DFT results

formula, case, method, remark, energy ΔE relative to a phase-separated mixture of 0.875 MgO (B1) and 0.125 BeO (B4) [meV per formula unit]
a (001) superlattice of rock-salt MgO and BeO, "7 and 1 cation planes in turn, stress-free", r2SCAN+rVV10, not checked against measurements, 150.7